Calculations on AgBaAsS4 in I-4, no. 82 with r2SCAN+rVV10 shifted to the HSE06 gap yield a refractive index at long wavelengths of 2.26, an electronic permittivity of 5.12, a refractive index at 589 nm of 2.45, a birefringence at long wavelengths of 0.237, a birefringence at 589 nm of 0.265 and an onset of direct absorption at 1 per μm of 2.65 eV. With r2SCAN+U+rVV10 shifted to the HSE06 gap, we obtain for tungsten trichloride (WCl3) in P1, no. 1 a refractive index at long wavelengths of 2.53, an electronic permittivity of 6.42, a refractive index at 589 nm of 3.12, a birefringence at long wavelengths of 0.092, a birefringence at 589 nm of 0.439 and an onset of direct absorption at 1 per μm of 1.08 eV. Calculations on ordered Cs0.5Li0.5FeI4 in P-3, no. 147 with r2SCAN+U+rVV10 shifted to the HSE06 gap yield a refractive index at long wavelengths of 2.16, an electronic permittivity of 4.69, a refractive index at 589 nm of 2.50, a birefringence at long wavelengths of 0.015, a birefringence at 589 nm of 0.026 and an onset of direct absorption at 1 per μm of 2.34 eV. Calculations on C13H19NO4 in P21 with r2SCAN+rVV10 shifted to the HSE06 gap yield a refractive index at long wavelengths of 1.67, an electronic permittivity of 2.80, a refractive index at 589 nm of 1.70, a birefringence at long wavelengths of 0.129, a birefringence at 589 nm of 0.143 and a Abbe number of 39. Calculations on TlNaFr2I6 in Fm-3m, no. 225 with r2SCAN+rVV10 shifted to the HSE06 gap yield a refractive index at long wavelengths of 2.23, an electronic permittivity of 4.97, a refractive index at 589 nm of 2.00, an onset of direct absorption at 1 per μm of 1.00 eV, a theoretical onset above band gap of 0.36 eV and an onset of direct absorption at 10 per μm of 1.98 eV. Calculations on Nb2O9P2 in Cmce, no. 64 with r2SCAN shifted to the HSE06 gap yield a refractive index at long wavelengths of 2.42, an electronic permittivity of 5.84, a refractive index at 589 nm of 4.29, a birefringence at long wavelengths of 1.175, a birefringence at 589 nm of 4.055 and an onset of direct absorption at 1 per μm of 1.84 eV. With r2SCAN+rVV10 shifted to the HSE06 gap, we obtain for H6Si2O in P212121, no. 19 a refractive index at long wavelengths of 1.58, an electronic permittivity of 2.49, a refractive index at 589 nm of 1.60, a birefringence at long wavelengths of 0.010, a birefringence at 589 nm of 0.010 and a Abbe number of 45. In the lab, Gd3Ga5O12 (Ia-3d) shows a refractive index of 1.966 (single crystal, at 633 nm). Calculations on Gd3Ga5O12 in Ia-3d with r2SCAN shifted to the HSE06 gap yield a refractive index at long wavelengths of 1.93, an electronic permittivity of 3.71, a refractive index at 589 nm of 1.96, a Abbe number of 46, an onset of direct absorption at 1 per μm of 5.20 eV and a theoretical onset above band gap of 0.03 eV. With r2SCAN+U+rVV10 shifted to the HSE06 gap, we obtain for FePbCs2Br6 in Immm, no. 71 a refractive index at long wavelengths of 1.98, an electronic permittivity of 3.94, a refractive index at 589 nm of 2.07, a Abbe number of 15, an onset of direct absorption at 1 per μm of 3.38 eV and a theoretical onset above band gap of 0.12 eV. Calculations on TaCs2Cl6 in Fm-3m, no. 225 with r2SCAN+rVV10 shifted to the HSE06 gap yield a refractive index at long wavelengths of 1.93, an electronic permittivity of 3.71, a refractive index at 589 nm of 1.67, an onset of direct absorption at 1 per μm of 1.51 eV, a theoretical onset above band gap of 0.14 eV and an onset of direct absorption at 10 per μm of 1.51 eV. Calculations on AgLaPoS in R-3m, no. 166 with r2SCAN+rVV10 shifted to the HSE06 gap yield a refractive index at long wavelengths of 2.96, an electronic permittivity of 8.76, a refractive index at 589 nm of 3.63, a birefringence at long wavelengths of 0.038, a birefringence at 589 nm of 0.098 and an onset of direct absorption at 1 per μm of 2.04 eV. With r2SCAN+U+rVV10 shifted to the HSE06 gap, we obtain for Co(SO4)2 in C2/m a refractive index at long wavelengths of 2.19, an electronic permittivity of 4.79, a refractive index at 589 nm of 2.74, a birefringence at long wavelengths of 0.850, a birefringence at 589 nm of 1.885 and an onset of direct absorption at 1 per μm of 2.44 eV. Calculations on VCrO5 in Pnma, no. 62 with r2SCAN+U shifted to the HSE06 gap yield a refractive index at long wavelengths of 2.37, an electronic permittivity of 5.61, a refractive index at 589 nm of 2.65, a birefringence at long wavelengths of 0.073, a birefringence at 589 nm of 0.183 and an onset of direct absorption at 1 per μm of 2.37 eV. Calculations on Ta2CrO5N in Cm, no. 8 with r2SCAN+U shifted to the HSE06 gap yield a refractive index at long wavelengths of 2.38, an electronic permittivity of 5.64, a refractive index at 589 nm of 2.48, a birefringence at long wavelengths of 0.298, a birefringence at 589 nm of 0.346 and a Abbe number of 18. With r2SCAN shifted to the HSE06 gap with spin–orbit coupling, we obtain for OsTl2Na2O6 in C2/m, no. 12 a refractive index at long wavelengths of 4.40, an electronic permittivity of 19.4, a refractive index at 589 nm of 2.02, a birefringence at long wavelengths of 3.784, a birefringence at 589 nm of 2.062 and an onset of direct absorption at 1 per μm of 0.37 eV. With r2SCAN shifted to the HSE06 gap, we obtain for Bi2SF4 in P42/mnm, no. 136 a refractive index at long wavelengths of 2.64, an electronic permittivity of 6.99, a refractive index at 589 nm of 2.93, a birefringence at long wavelengths of 0.243, a birefringence at 589 nm of 0.424 and an onset of direct absorption at 1 per μm of 2.55 eV. With r2SCAN shifted to the HSE06 gap, we obtain for LaFr3F6 in C2/m, no. 12 a refractive index at long wavelengths of 1.52, an electronic permittivity of 2.31, a refractive index at 589 nm of 1.53, a birefringence at long wavelengths of 0.003, a birefringence at 589 nm of 0.003 and a Abbe number of 74. Calculations on AlRb2Br5 in I4mm, no. 107 with r2SCAN+rVV10 shifted to the HSE06 gap yield a refractive index at long wavelengths of 1.71, an electronic permittivity of 2.92, a refractive index at 589 nm of 1.74, a birefringence at long wavelengths of 0.038, a birefringence at 589 nm of 0.043 and a Abbe number of 36. With r2SCAN+rVV10 shifted to the HSE06 gap, we obtain for C17H11N5O2 in P-1, no. 2 a refractive index at long wavelengths of 2.11, an electronic permittivity of 4.44, a refractive index at 589 nm of 2.56, a birefringence at long wavelengths of 1.083, a birefringence at 589 nm of 1.985 and an onset of direct absorption at 1 per μm of 2.30 eV. Calculations on PuSO7Te in P21/c, no. 14 with r2SCAN+rVV10 shifted to the HSE06 gap yield a refractive index at long wavelengths of 1.98, an electronic permittivity of 3.93, a refractive index at 589 nm of 2.04, a birefringence at long wavelengths of 0.143, a birefringence at 589 nm of 0.169 and a Abbe number of 22. With r2SCAN shifted to the HSE06 gap, we obtain for Hg3S2F2 in I213, no. 199 a refractive index at long wavelengths of 2.31, an electronic permittivity of 5.33, a refractive index at 589 nm of 2.41, a Abbe number of 16, an onset of direct absorption at 1 per μm of 3.45 eV and a theoretical onset above band gap of 0.19 eV. Calculations on FeAlBr6 in Cm with r2SCAN+U+rVV10 shifted to the HSE06 gap yield a refractive index at long wavelengths of 1.86, an electronic permittivity of 3.45, a refractive index at 589 nm of 1.96, a birefringence at long wavelengths of 0.157, a birefringence at 589 nm of 0.226 and a Abbe number of 7.6. With r2SCAN+rVV10 shifted to the HSE06 gap, we obtain for SrRbPS4 in P21/m, no. 11 a refractive index at long wavelengths of 2.03, an electronic permittivity of 4.13, a refractive index at 589 nm of 2.09, a birefringence at long wavelengths of 0.046, a birefringence at 589 nm of 0.054 and a Abbe number of 24. With r2SCAN+rVV10 shifted to the HSE06 gap, we obtain for In2SiSeS2 in P-1, no. 2 a refractive index at long wavelengths of 2.94, an electronic permittivity of 8.66, a refractive index at 589 nm of 3.72, a birefringence at long wavelengths of 0.299, a birefringence at 589 nm of 0.883 and an onset of direct absorption at 1 per μm of 2.03 eV. Calculations on V3O11P2 in P21/c, no. 14 with r2SCAN+U shifted to the HSE06 gap yield a refractive index at long wavelengths of 2.00, an electronic permittivity of 4.02, a refractive index at 589 nm of 2.11, a birefringence at long wavelengths of 0.187, a birefringence at 589 nm of 0.236 and an onset of direct absorption at 1 per μm of 2.49 eV. With r2SCAN+rVV10 shifted to the HSE06 gap, we obtain for KN2SO2F5 in P21/m, no. 11 a refractive index at long wavelengths of 1.57, an electronic permittivity of 2.47, a refractive index at 589 nm of 1.59, a birefringence at long wavelengths of 0.217, a birefringence at 589 nm of 0.241 and a Abbe number of 41. Experimentally, Sb2S3 (Pnma) has a refractive index of 3.308 (at 1550 nm, crystalline state, ellipsometry) and an electronic permittivity of 7.2 (in the basal plane, 320 K, infrared reflectance). Experimentally, Sb2S3 (stibnite, Pnma) has a size of the birefringence of 0.75 (single crystal, at 589 nm, difference of two measured principal indices). Calculations on diantimony trisulfide (Sb2S3) in C2/m, no. 12 with r2SCAN+rVV10 shifted to the HSE06 gap yield a refractive index at long wavelengths of 3.03, an electronic permittivity of 9.20, a refractive index at 589 nm of 3.61, a birefringence at long wavelengths of 0.407, a birefringence at 589 nm of 0.567 and an onset of direct absorption at 1 per μm of 1.75 eV. With r2SCAN shifted to the HSE06 gap, we obtain for Pt2La2O7 in Fd-3m, no. 227 a refractive index at long wavelengths of 2.43, an electronic permittivity of 5.92, a refractive index at 589 nm of 2.56, an onset of direct absorption at 1 per μm of 3.01 eV, a theoretical onset above band gap of 0.50 eV and an onset of direct absorption at 10 per μm of 3.86 eV. Calculations on CaCrO5As in C2/c, no. 15 with r2SCAN+U shifted to the HSE06 gap yield a refractive index at long wavelengths of 1.90, an electronic permittivity of 3.60, a refractive index at 589 nm of 1.94, a birefringence at long wavelengths of 0.145, a birefringence at 589 nm of 0.159 and a Abbe number of 32. With r2SCAN+rVV10 shifted to the HSE06 gap, we obtain for AcTeCl in P4/nmm, no. 129 a refractive index at long wavelengths of 2.52, an electronic permittivity of 6.34, a refractive index at 589 nm of 2.72, a birefringence at long wavelengths of 0.134, a birefringence at 589 nm of 0.231 and an onset of direct absorption at 1 per μm of 2.23 eV. With r2SCAN+rVV10 shifted to the HSE06 gap, we obtain for Pb2BaCs2S4 in C2/m, no. 12 a refractive index at long wavelengths of 2.36, an electronic permittivity of 5.56, a refractive index at 589 nm of 2.62, a birefringence at long wavelengths of 0.160, a birefringence at 589 nm of 0.252 and an onset of direct absorption at 1 per μm of 2.16 eV. With r2SCAN shifted to the HSE06 gap, we obtain for RhCd2F8 in C2/m, no. 12 a refractive index at long wavelengths of 1.72, an electronic permittivity of 2.97, a refractive index at 589 nm of 1.81, a birefringence at long wavelengths of 0.129, a birefringence at 589 nm of 0.267 and an onset of direct absorption at 1 per μm of 2.32 eV.